Calculated properties

1. GaP, V_{Ga}-O_{P}, minimum-energy configuration at every charge state: r²SCAN (remark: not checked against measurements) relaxation volume ΔV_rel of the 0 charge state -20.8 Å³, biaxial strain coefficient of the formation energy, (001) plane, tensile strain positive, charge state q = 0 131 meV/%, dE_f/dε for uniaxial stress ∥ [110] (ε > 0 in tension, q = 0, min. over orientations) 12 meV/%, highest slope of formation energy vs. tensile strain among defect orientations, uniaxial stress along [110], charge 0 116 meV/%
2. wurtzite GaN in P63mc, K on Ga's site, in its lowest form at each charge: r²SCAN (remark: not checked against measurements) V_rel (q = -2, EF = VBM) 15.5 Å³, relaxation volume (charge state -2, electron reservoir at the CBM) 4.1 Å³, change in formation energy per unit tensile biaxial strain in the (001) plane for charge state -2 with the Fermi level at the valence band maximum -271 meV/%, formation energy change per unit tensile strain under [100] uniaxial stress, q = -2, EF at the valence band maximum -91 meV/%
3. 4H-CSi, F_{i}-B_{Si}, minimum-energy configuration at every charge state: DD-r²SCAN (remark: not checked against measurements) relaxation volume ΔV_rel of the 0 charge state 4.0 Å³, biaxial strain coefficient of the formation energy, (001) plane, tensile strain positive, charge state q = 0 160 meV/%, dE_f/dε for uniaxial stress ∥ [100] (ε > 0 in tension, q = 0, min. over orientations) 54 meV/%, highest slope of formation energy vs. tensile strain among defect orientations, uniaxial stress along [100], charge 0 75 meV/%
4. alpha-Al2O3 in R-3c, V_{Al}-Si_{Al}, minimum-energy configuration at every charge state: r²SCAN (remark: not checked against measurements) relaxation volume ΔV_rel of the 0 charge state -1.1 Å³